| Crystal | Case | Theory | Remark | Binding energy offset of the gallium 2p3/2 photoemission peak from the substrate's own peak [eV] |
|---|---|---|---|---|
| fluorinated β-phase Ga2O3(010) with terminal and bridging F densities of 2.9 and 8.7 per nm² | surface Ga atom (bonded to 2 O and 2 F, and to Cl of the adsorbate; 1.2 Å below the adsorbate-free surface's top heavy atom; one of 2 alike) beside reacted SiMe3Cl (split into C3H9Si (on F) and Cl (on Ga)), coverage 0.73 × 10¹⁴ cm⁻² | PBEsol ΔSCF on r²SCAN+rVV10 geometries | its lab check passed, but had no case like this; the surface is metastable, as it has a lower form; other products may be lower | 0.83 |